Q: What does PBEsol+DMFT give for CaIrNi in C2/m?
A: The largest persistent d-electron local moment in the paramagnet is 0.148 Bohr magnetons and the maximum equal-time d-shell moment is 0.993 Bohr magnetons.

Q: What does OFR2 give for a neutral Zn-site vacancy in Mg$_{4}$LaZn in Pmma (periodic cell with 24 atoms)?
A: The average DOS within approximately ±0.4 eV of the Fermi level is 0.629 states/eV per atom.

Task: estimate the SG4 result for a neutral Sn-site vacancy in Ru$_{2}$InSn in P4/mmm (32-atom supercell, referenced to the pure elements) (remark: doubtful: it includes the strain energy of another functional's geometry).
Answer: defect formation energy 3.87 eV

Q: What does r2SCAN meta-GGA give for La2YSb3O8I2 in I4mm?
A: The formation energy is -2.46 eV atom⁻¹.